DFT results

Σ3 [1-10] asymmetric tilt grain boundary with (55-7)/(-1-13) boundary planes in fcc Al / r2SCAN meta-GGA (remark: not checked against measurements; a lower structure may exist) / W_sep 1.59 J/m²
the (10-15)[1-210] symmetric tilt grain boundary in hcp Ru / RPBE (remark: not checked against measurements) / W_sep 3.80 J/m²